| formula | space group | method | wavelength (dip in reflectance) [nm] | reflectance (dip in reflectance) [%] |
|---|---|---|---|---|
| Hf6PtAu | Pm-3 | r2SCAN | 410 | 50 |
| Hf3ZrAu2 | P4mm | r2SCAN | 480 | 50 |
| ZnZr4N3 | P63/mmc | r2SCAN | 580 | 57 |
| NbCoAuZn | P4mm | r2SCAN | 450 | 47 |
| SrCaPd2Al4 | Amm2 | r2SCAN | 520 | 42 |
| BaMgSn | P4/nmm | r2SCAN | 430 | 44 |
| Ca2Cu5Al5 | Pmmm | r2SCAN | 670 | 53 |
| BaZrSb2 | R-3m | r2SCAN+rVV10 | 560 | 31 |
| NbFeIrGa | F-43m | r2SCAN | 510 | 48 |
| DyPtSn | P-62m | r2SCAN | 460 | 40 |
| Ta4Nb3 | R-3m | r2SCAN | 580 | 42 |
| HfNiPdAl | P63mc | r2SCAN | 610 | 35 |